DFT results

α-Al2O3 (R-3c), As on Al's site, net spin 1 μB at charge -3 and 0 μB at charge -4, in a metastable form at charge -3 | DFT-HSE06 (remark: one charge is never the lowest (negative U); an unsure charge correction) | configuration coordinate displacement ΔQ for the -3/-4 transition 5.21 amu^½ Å | largest atomic displacement between the -3 and -4 charge states 0.55 Å
quartz (silica) (No. 154), F_O–Sn_Si complex, overall spin moment 1 μB when the defect charge is 0, 0 μB when it is -1, metastable arrangement when it is -1 | DFT-r2SCAN (remark: it has rearranged away from the named sites) | configuration coordinate displacement ΔQ for the 0/-1 transition 5.83 amu^½ Å | largest atomic displacement between the 0 and -1 charge states 0.55 Å
monoclinic zirconium dioxide (No. 14), Oᵢ, total spin moment of 1 μB in the +1 charge state and 0 μB in the 0 charge state | DD-r2SCAN (remark: one charge is never the lowest (negative U)) | configuration coordinate displacement ΔQ for the +1/0 transition 5.69 amu^½ Å | largest atomic displacement between the +1 and 0 charge states 0.86 Å
3C-silicon carbide, Pt_Si, total spin moment of 0 μB in the +2 charge state and 1 μB in the +1 charge state | DFT-r2SCAN (remark: the same atoms are lower as another defect) | configuration coordinate displacement ΔQ for the +2/+1 transition 0.70 amu^½ Å | largest atomic displacement between the +2 and +1 charge states 0.05 Å
diamond cubic silicon, Zn_Si–Coᵢ complex, total spin moment of 0 μB in the +1 charge state and 1 μB in the 0 charge state | DFT-r2SCAN (remark: the spin is unsure; may be a broken-symmetry spin state; one charge would lose its carrier to a band) | configuration coordinate displacement ΔQ for the +1/0 transition 1.04 amu^½ Å | largest atomic displacement between the +1 and 0 charge states 0.06 Å
MgO (Fm-3m), Sn on Mg's site, net spin 0 μB at charge +2 and 1 μB at charge +1 | DD-r2SCAN (remark: one charge is never the lowest (negative U)) | configuration coordinate displacement ΔQ for the +2/+1 transition 1.38 amu^½ Å | largest atomic displacement between the +2 and +1 charge states 0.13 Å
HZO (HfZrO₄) (No. 7), Sb_Hf, total spin moment of 0 μB in the +1 charge state and 1 μB in the 0 charge state | HISS (remark: one charge is never the lowest (negative U)) | configuration coordinate displacement ΔQ for the +1/0 transition 3.10 amu^½ Å | largest atomic displacement between the +1 and 0 charge states 0.38 Å
V_Mo near the a-HfO₂/1L-MoS₂ interface, 3.1 Å deep in single-layer MoS₂ (interface 2), S-coordinated site, CN = 6 | HSE06+D3(BJ) (remark: one site in one model; the carrier is trapped on other atoms nearby; not converged with the cell's size; this method missed its lab check; includes rebonding) | configuration coordinate displacement ΔQ for the +1/-1 transition 13.9 amu^½ Å
zinc-blende gallium arsenide (No. 216), Wᵢ, total spin moment of 3 μB in the +3 charge state and 2 μB in the +2 charge state | HISS | configuration coordinate displacement ΔQ for the +3/+2 transition 2.30 amu^½ Å | largest atomic displacement between the +3 and +2 charge states 0.11 Å
ferroelectric orthorhombic hafnia, Oᵢ, total spin moment of 1 μB in the -1 charge state and 0 μB in the -2 charge state | DFT-r2SCAN (remark: one charge is never the lowest (negative U)) | configuration coordinate displacement ΔQ for the -1/-2 transition 3.55 amu^½ Å | largest atomic displacement between the -1 and -2 charge states 0.28 Å
tetragonal STO, Ni_Ti, total spin moment of 0 μB in the 0 charge state and 1 μB in the -1 charge state | DFT-HSE06 (remark: one charge is never the lowest (negative U); depends on the cell's size; may include a distortion of the host itself) | configuration coordinate displacement ΔQ for the 0/-1 transition 2.22 amu^½ Å | largest atomic displacement between the 0 and -1 charge states 0.21 Å
bixbyite indium(III) oxide (No. 206), Sn_In–v_O complex, In sublattice position coordinated by 6 O atoms, mean separation 2.19 Å, total spin magnetization 0 μB (charge state +3), 1 μB (charge state +2) | HISS (remark: one charge is never the lowest (negative U); the pair isn't bound at some charges) | configuration coordinate displacement ΔQ for the +3/+2 transition 2.59 amu^½ Å | largest atomic displacement between the +3 and +2 charge states 0.18 Å